At the DFT-LDA level, InAu2Sb (R-3m) (+2.4% uniaxial strain along [1-100], other dimensions held) (remark: doubtful: it relaxed to a cell whose proportions differ from the given one's by over 8%) shows an electronic DOS in a window of about ±0.2 eV centered on the Fermi energy of 0.406 states/eV per atom, a mean Fermi speed of 11.06 10⁵ m/s, an E(ε) − E(0) of 5.766 meV per atom and a uniaxial stress σ (positive in tension) of 3.374 GPa.
At the r2SCAN meta-GGA level, NbRh3 (Pm-3m, no. 221) (-1.5% biaxial strain parallel to (110)) shows an electronic DOS in a window of about ±0.2 eV centered on the Fermi energy of 0.513 states/eV per atom, a mean Fermi speed of 5.610 10⁵ m/s, an E(ε) − E(0) of 11.92 meV per atom and an average in-plane normal stress (+ tensile, − compressive) of -9.004 GPa.
According to r2SCAN meta-GGA, W5TiAl2 (P-4m2, no. 115) has an electronic DOS in a window of about ±0.2 eV centered on the Fermi energy of 0.448 states/eV per atom.
According to SCAN, Sc2HfAu2 (P-3m1, no. 164) has an electronic DOS in a window of about ±0.2 eV centered on the Fermi energy of 0.849 states/eV per atom.
According to DFT (PBEsol), Mn2FeGa (P4/mmm, no. 123) has an electronic DOS in a window of about ±0.2 eV centered on the Fermi energy of 0.816 states/eV per atom, a mean Fermi speed of 2.560 10⁵ m/s, an electron spin polarization in an energy window around EF of 1.05 %, a GH of 80.50 GPa, a Young's modulus E in the Hill approximation of 211.3 GPa and a second-order elastic constant C11 of 302.0 GPa.
At the DFT-LDA level, TiIr2Al (I4/mmm, no. 139) shows an electronic DOS in a window of about ±0.2 eV centered on the Fermi energy of 0.246 states/eV per atom, a mean Fermi speed of 6.980 10⁵ m/s, a GH of 133.2 GPa, a Young's modulus E in the Hill approximation of 343.0 GPa, a second-order elastic constant C11 of 411.6 GPa and a second-order elastic constant C12 of 209.7 GPa.
At the MS-PBEl level, NbWGe2Si2 (P4mm, no. 99) shows an electronic DOS in a window of about ±0.2 eV centered on the Fermi energy of 0.255 states/eV per atom.
At the r2SCAN meta-GGA level, TiCuIn (P63/mmc) shows an electronic DOS in a window of about ±0.2 eV centered on the Fermi energy of 0.872 states/eV per atom.